First-principles data

According to r²SCAN, PdBe4Al in F-43m has a states at the Fermi level per eV per atom of its element (Pd 4d) of 0.22 and a states at the Fermi level per eV per atom of its element (Al 3p) of 0.14.
At the r²SCAN level, tetragonal Pt4Pd3Fe in I4/mmm shows a volume of 15 Å³ per atom.
At the r²SCAN level, YNi2Ge3 in I4/mmm shows a field gradient Vzz (Y) of 0.88 ×10²¹ V/m² and a field gradient's asymmetry (Y) of 0.00.
At the r²SCAN level, rhombohedral Cu2PtMgSc4 in R-3m shows an electrons per atom (filled shells, Sc 3d) of 2.0, a band centre from the Fermi level (filled shells, Sc 3d) of -1.86 eV, an electrons per atom (filled shells, Pt 5d) of 9.0, a band centre from the Fermi level (filled shells, Pt 5d) of -4.05 eV, an electrons per atom (filled shells, Cu 3d) of 9.7 and a band centre from the Fermi level (filled shells, Cu 3d) of -3.12 eV.
At the r²SCAN+rVV10 level, BaMn4Se8 in R-3m shows an electrons per atom (filled shells, Ba 5p) of 6.0, a band centre from the Fermi level (filled shells, Ba 5p) of -13.64 eV, an electrons per atom (filled shells, Mn 3d) of 5.3, a band centre from the Fermi level (filled shells, Mn 3d) of -3.69 eV, an electrons per atom (filled shells, Se 4p) of 4.7 and a band centre from the Fermi level (filled shells, Se 4p) of -3.15 eV.
At the r²SCAN+rVV10 level, tetragonal Bi5AuSr8 in I-4 shows an electron effective mass of 2.40 electron masses.
According to r²SCAN+rVV10 shifted to the HSE06 gap, triclinic C16H12O10 in P-1 has a refractive index at long wavelengths of 1.79, an electronic permittivity of 3.19, a refractive index at 589 nm of 1.85, a birefringence at long wavelengths of 0.368, a birefringence at 589 nm of 0.414 and a Abbe number of 17.
According to r²SCAN, Mg4RhGe in C2/c has a states at the Fermi level per eV per atom of its element (Rh 4d) of 0.52, a states at the Fermi level per eV per atom of its element (Ge 4s) of 0.040 and a states at the Fermi level per eV per atom of its element (Ge 4p) of 0.48.